Simulation summary

- reaction Al(CH3CH(CH2)CH3)3Br* + TiBr3* → Al(CH3CH(CH2)CH3)2Br* + Ti(CH3CH(CH2)CH3)Br3* on Al-terminated γ-TiAl(110): harmonic transition-state theory on optB88-vdW//rev-vdW-DF2 (remark: the same calculation in rev-vdW-DF2 missed its lab check on barriers) log₁₀(k1/s⁻¹), forward step, per site with θ = 1 for each adsorbed reactant, T = 200 °C 4.2, log₁₀(k1/s⁻¹), forward step, per site with θ = 1 for each adsorbed reactant, T = 300 °C 5.6, log₁₀(k1/s⁻¹), forward step, per site with θ = 1 for each adsorbed reactant, T = 400 °C 6.5, common logarithm of the rate constant of the back reaction in s⁻¹ per site, at 300 °C and unit coverages 3.8
- 4H-SiC (P63mc), Rh on Si's site, on the hexagonal site of Si, net spin 0 μB at charge +1 and 1 μB at charge 0: r2SCAN offset ΔQ of the potential energy curve minima for charge states +1 and 0 0.67 amu^½ Å, maximum ionic displacement between the +1 and 0 charge states 0.09 Å